Simulation summary

threefold-coordinated F in 2 nm HfO2 on 1.07 nm SiO2 with a +0.4 V dipole by HSE06 trap levels in a Markov noise model with charge-sheet steps => log10 of the telegraph noise in µV 1.93